First-principles data

formula & symmetry & functional & result \\
\hline
In$_3$Zr$_2$ & P4/m & DFT (r2SCAN) & absorptive part of the interband relative permittivity at 3 eV 17; absorptive part of the interband relative permittivity at 5 eV 11 \\
SrMgCu10 & Pmmm & DFT (r2SCAN) & absorptive part of the interband relative permittivity at 0.5 eV 114; absorptive part of the interband relative permittivity at 0.75 eV 51; absorptive part of the interband relative permittivity at 1 eV 28; absorptive part of the interband relative permittivity at 1.25 eV 26; absorptive part of the interband relative permittivity at 1.5 eV 17; absorptive part of the interband relative permittivity at 2 eV 10 \\
CaAg4P2 & R-3m & DFT (r2SCAN) & absorptive part of the interband relative permittivity at 3 eV 13; absorptive part of the interband relative permittivity at 5 eV 7.8 \\
Al$_2$Fe$_3$La & P6/mmm & DFT (r2SCAN) & absorptive part of the interband relative permittivity at 3 eV 12; absorptive part of the interband relative permittivity at 5 eV 6.4 \\
Ga$_4$La$_2$NiPt$_3$ & P$\bar{4}$m2 & DFT (r2SCAN) & absorptive part of the interband relative permittivity at 0.5 eV 80; absorptive part of the interband relative permittivity at 0.75 eV 53; absorptive part of the interband relative permittivity at 1 eV 40; absorptive part of the interband relative permittivity at 1.25 eV 20; absorptive part of the interband relative permittivity at 1.5 eV 17; absorptive part of the interband relative permittivity at 2 eV 15 \\
In$_3$Sn$_4$ & I4/mmm & DFT (r2SCAN) & absorptive part of the interband relative permittivity at 0.5 eV 117; absorptive part of the interband relative permittivity at 0.75 eV 87; absorptive part of the interband relative permittivity at 1 eV 69; absorptive part of the interband relative permittivity at 1.25 eV 51; absorptive part of the interband relative permittivity at 1.5 eV 35; absorptive part of the interband relative permittivity at 2 eV 22 \\
GeNb$_2$Sb$_2$Si & P$\bar{4}$m2 & DFT (r2SCAN) & absorptive part of the interband relative permittivity at 3 eV 26; absorptive part of the interband relative permittivity at 5 eV 20 \\
hexagonal Laves phase Al$_2$Zr & - & DFT (r2SCAN) & absorptive part of the interband relative permittivity at 0.5 eV 57; absorptive part of the interband relative permittivity at 0.75 eV 43; absorptive part of the interband relative permittivity at 1 eV 40; absorptive part of the interband relative permittivity at 1.25 eV 41; absorptive part of the interband relative permittivity at 1.5 eV 29; absorptive part of the interband relative permittivity at 2 eV 24 \\
Al$_2$CaIr$_2$ & P4/mbm & DFT (r2SCAN) & absorptive part of the interband relative permittivity at 0.5 eV 34; absorptive part of the interband relative permittivity at 0.75 eV 29; absorptive part of the interband relative permittivity at 1 eV 31; absorptive part of the interband relative permittivity at 1.25 eV 22; absorptive part of the interband relative permittivity at 1.5 eV 18; absorptive part of the interband relative permittivity at 2 eV 18 \\
Y6Sb5Se & C2/m & r2SCAN+rVV10 & absorptive part of the interband relative permittivity at 3 eV 10; absorptive part of the interband relative permittivity at 5 eV 10 \\
B$_4$Rh$_4$Tb & P4$_2$/nmc & DFT (r2SCAN) & absorptive part of the interband relative permittivity at 3 eV 16; absorptive part of the interband relative permittivity at 5 eV 9.0 \\
Ca$_2$Lu$_2$OSn$_2$ & I4/mmm & DFT (r2SCAN) & absorptive part of the interband relative permittivity at 3 eV 9.9; absorptive part of the interband relative permittivity at 5 eV 6.4 \\
AlAuCuMg$_3$Y$_3$ & P$\bar{6}$ & DFT (r2SCAN) & absorptive part of the interband relative permittivity at 3 eV 7.5; absorptive part of the interband relative permittivity at 5 eV 6.1 \\
Ir2Al2Si & P-3m1 & DFT (r2SCAN) & absorptive part of the interband relative permittivity at 0.5 eV 14; absorptive part of the interband relative permittivity at 0.75 eV 15; absorptive part of the interband relative permittivity at 1 eV 18; absorptive part of the interband relative permittivity at 1.25 eV 15; absorptive part of the interband relative permittivity at 1.5 eV 11; absorptive part of the interband relative permittivity at 2 eV 5.8 \\
CrPtZn2 & Fm-3m & DFT (r2SCAN) & absorptive part of the interband relative permittivity at 0.5 eV 28; absorptive part of the interband relative permittivity at 0.75 eV 25; absorptive part of the interband relative permittivity at 1 eV 22; absorptive part of the interband relative permittivity at 1.25 eV 21; absorptive part of the interband relative permittivity at 1.5 eV 23; absorptive part of the interband relative permittivity at 2 eV 18 \\
AgCaPt & Cmcm & DFT (r2SCAN) & absorptive part of the interband relative permittivity at 0.5 eV 37; absorptive part of the interband relative permittivity at 0.75 eV 24; absorptive part of the interband relative permittivity at 1 eV 8.5; absorptive part of the interband relative permittivity at 1.25 eV 8.3; absorptive part of the interband relative permittivity at 1.5 eV 14; absorptive part of the interband relative permittivity at 2 eV 13 \\
IrNTi$_6$ & P$\bar{1}$ & DFT (r2SCAN) & absorptive part of the interband relative permittivity at 3 eV 17; absorptive part of the interband relative permittivity at 5 eV 9.6 \\
Au$_2$In$_5$Zr$_4$ & P2/m & DFT (r2SCAN) & absorptive part of the interband relative permittivity at 3 eV 16; absorptive part of the interband relative permittivity at 5 eV 11 \\
Ag$_3$IrLa$_4$ & P4/mmm & DFT (r2SCAN) & absorptive part of the interband relative permittivity at 0.5 eV 87; absorptive part of the interband relative permittivity at 0.75 eV 43; absorptive part of the interband relative permittivity at 1 eV 22; absorptive part of the interband relative permittivity at 1.25 eV 15; absorptive part of the interband relative permittivity at 1.5 eV 12; absorptive part of the interband relative permittivity at 2 eV 12 \\
GaZn$_4$ & R$\bar{3}$m & DFT (r2SCAN) & absorptive part of the interband relative permittivity at 0.5 eV 115; absorptive part of the interband relative permittivity at 0.75 eV 53; absorptive part of the interband relative permittivity at 1 eV 19; absorptive part of the interband relative permittivity at 1.25 eV 15; absorptive part of the interband relative permittivity at 1.5 eV 22; absorptive part of the interband relative permittivity at 2 eV 14 \\
BiLa$_6$P$_2$Se$_3$ & C2/m & r2SCAN+rVV10 & absorptive part of the interband relative permittivity at 3 eV 6.0; absorptive part of the interband relative permittivity at 5 eV 7.7 \\
Fe$_5$ScTi$_4$ & P4/mmm & DFT (r2SCAN) & absorptive part of the interband relative permittivity at 3 eV 31; absorptive part of the interband relative permittivity at 5 eV 11 \\
CrRu$_4$V$_3$ & Pmmm & DFT (r2SCAN) & absorptive part of the interband relative permittivity at 0.5 eV 87; absorptive part of the interband relative permittivity at 0.75 eV 59; absorptive part of the interband relative permittivity at 1 eV 42; absorptive part of the interband relative permittivity at 1.25 eV 38; absorptive part of the interband relative permittivity at 1.5 eV 35; absorptive part of the interband relative permittivity at 2 eV 36 \\
CTaV$_3$ & Pnma & DFT (r2SCAN) & absorptive part of the interband relative permittivity at 0.5 eV 72; absorptive part of the interband relative permittivity at 0.75 eV 46; absorptive part of the interband relative permittivity at 1 eV 41; absorptive part of the interband relative permittivity at 1.25 eV 37; absorptive part of the interband relative permittivity at 1.5 eV 32; absorptive part of the interband relative permittivity at 2 eV 25 \\
MgYZn$_4$ & P6/mmm & DFT (r2SCAN) & absorptive part of the interband relative permittivity at 3 eV 15; absorptive part of the interband relative permittivity at 5 eV 7.9 \\
CoRhSnZn & F$\bar{4}$3m & DFT (r2SCAN) & absorptive part of the interband relative permittivity at 0.5 eV 18; absorptive part of the interband relative permittivity at 0.75 eV 15; absorptive part of the interband relative permittivity at 1 eV 18; absorptive part of the interband relative permittivity at 1.25 eV 23; absorptive part of the interband relative permittivity at 1.5 eV 29; absorptive part of the interband relative permittivity at 2 eV 17 \\
Ag$_2$PdSr$_4$ & C2/m & DFT (r2SCAN) & absorptive part of the interband relative permittivity at 0.5 eV 54; absorptive part of the interband relative permittivity at 0.75 eV 37; absorptive part of the interband relative permittivity at 1 eV 30; absorptive part of the interband relative permittivity at 1.25 eV 23; absorptive part of the interband relative permittivity at 1.5 eV 16; absorptive part of the interband relative permittivity at 2 eV 8.1 \\
C$_7$Sc$_4$ & P2$_1$/c & DFT (r2SCAN) & absorptive part of the interband relative permittivity at 3 eV 9.4; absorptive part of the interband relative permittivity at 5 eV 7.2 \\
Cu$_2$In$_2$IrPtTi$_2$ & P$\bar{4}$m2 & DFT (r2SCAN) & absorptive part of the interband relative permittivity at 3 eV 15; absorptive part of the interband relative permittivity at 5 eV 12 \\
Ca$_2$Ga$_2$Zn$_3$ & C2/m & DFT (r2SCAN) & absorptive part of the interband relative permittivity at 0.5 eV 59; absorptive part of the interband relative permittivity at 0.75 eV 39; absorptive part of the interband relative permittivity at 1 eV 35; absorptive part of the interband relative permittivity at 1.25 eV 29; absorptive part of the interband relative permittivity at 1.5 eV 27; absorptive part of the interband relative permittivity at 2 eV 19 \\
Ca$_2$PtSn & P2$_1$/m & DFT (r2SCAN) & absorptive part of the interband relative permittivity at 0.5 eV 29; absorptive part of the interband relative permittivity at 0.75 eV 21; absorptive part of the interband relative permittivity at 1 eV 23; absorptive part of the interband relative permittivity at 1.25 eV 29; absorptive part of the interband relative permittivity at 1.5 eV 21; absorptive part of the interband relative permittivity at 2 eV 9.1 \\
Sr3Mg4In2 & C2/m & DFT (r2SCAN) & absorptive part of the interband relative permittivity at 3 eV 11; absorptive part of the interband relative permittivity at 5 eV 2.4 \\